Simulation summary

PET-MAD-S 1.6 (machine-learned potential) predicts that the (11-20) surface of Cd4SeTe3 (R3m) (11.5 Å film) has a surface energy σ of 0.28 J/m².
DFT-r2SCAN predicts that a (100)-oriented Cu5Pt surface (C2/m) (15.7 Å film) has a surface energy σ of 1.72 J/m².
DFT (LDA) predicts that a (10-10)-oriented hexagonal CdTe surface (P63mc) (15.9 Å film) (remark: doubtful: it includes the strain energy of another functional's geometry) has a surface energy σ of 0.31 J/m².
PET-MAD-S 1.6 (machine-learned potential) predicts that the (010) surface of Al4P3As (Cm) (5.9 Å film) has a surface energy σ of 0.99 J/m².
PET-OMAD-S (machine-learned potential) predicts that a (11-20)-oriented NbTaC surface (P3m1) (4.7 Å film) has a surface energy σ of 3.25 J/m².
PW91 gives a (11-20)-oriented ScLaH4 surface (R-3m) (7.3 Å film) (remark: doubtful: it includes the strain energy of another functional's geometry) a surface energy σ of 0.71 J/m².
MACE-MPA-0+D3(BJ) (machine-learned potential) predicts that a (110)-oriented antifluorite Na2S surface (7.0 Å film) has a surface energy σ of 0.64 J/m².
SevenNet-l3i5+D3(BJ) (machine-learned potential) gives a (001)-oriented ZnP2O6 surface (C2/c) (9.5 Å film) a surface energy σ of 1.15 J/m².
DFT-PBE predicts that a (010)-oriented ordered Ta0.5Nb0.5Bi surface (Imm2) (3.9 Å film) has a surface energy σ of 0.82 J/m².
PET-OMAD-S (machine-learned potential) predicts that a (11-20)-oriented YLa surface (R3m) (3.7 Å film) has a surface energy σ of 0.96 J/m².
DFT (LDA) predicts that the (101) surface of CoNiSi4 (P4/mmm) (6.2 Å film) (remark: doubtful: it includes the strain energy of another functional's geometry) has a surface energy σ of 1.66 J/m².
DFT-PBE predicts that a (100)-oriented FeLaSi surface (P4/nmm) (12.1 Å film) (remark: doubtful: it includes the strain energy of another functional's geometry) has a surface energy σ of 1.36 J/m².
MACE-MPA-0 (machine-learned potential) predicts that a (11-20)-oriented hexagonal Y2O3 surface (P-3m1) (11.0 Å film) has a surface energy σ of 1.36 J/m². Measurements on Y2O3 (cubic, Ia-3) find a mean surface energy of 1.66 J/m² (surface enthalpy).
PBE+rVV10L gives a (001)-oriented RhLi4H4 surface (I4/m) (4.1 Å film) (remark: doubtful: it includes the strain energy of another functional's geometry) a surface energy σ of 0.72 J/m².
revPBE predicts that a (010)-oriented NiCo3Si2 surface (P21/m) (5.5 Å film) (remark: doubtful: it includes the strain energy of another functional's geometry) has a surface energy σ of 2.09 J/m².
MS2 predicts that a (10-10)-oriented ordered Ta0.5Nb1.5VN3 surface (P-62m) (4.3 Å film) (remark: doubtful: it includes the strain energy of another functional's geometry) has a surface energy σ of 3.12 J/m².
PET-OMat-S (machine-learned potential) gives a (11-20)-oriented Ga2SbBi surface (R3m) (8.9 Å film) a surface energy σ of 0.36 J/m².
DFT (LDA) predicts that the (11-20) surface of TiCrC2 (R-3m) (5.9 Å film) (remark: doubtful: it includes the strain energy of another functional's geometry) has a surface energy σ of 3.33 J/m².
rSCAN predicts that the (110) surface of zinc-blende CdS (F-43m) (10.5 Å film) (remark: doubtful: it includes the strain energy of another functional's geometry) has a surface energy σ of 0.45 J/m².
DFT-r2SCAN gives a (001)-oriented Ti3CN2 surface (I4/mmm) (12.7 Å film) a surface energy σ of 1.30 J/m².
revPBE gives a (100)-oriented ZrCo2Si2 surface (I4/mmm) (7.4 Å film) (remark: doubtful: it includes the strain energy of another functional's geometry) a surface energy σ of 2.44 J/m².
PET-OMat-S (machine-learned potential) predicts that the (110) surface of antifluorite Na2Se (Fm-3m) (4.8 Å film) has a surface energy σ of 0.29 J/m².
DFT-PBE predicts that a (110)-oriented ScYN2 surface (P4/mmm) (14.2 Å film) has a surface energy σ of 0.90 J/m².
MACE-MPA-0 (machine-learned potential) predicts that a (010)-oriented PtHfSi2 surface (Pmc21) (20.4 Å film) has a surface energy σ of 2.27 J/m².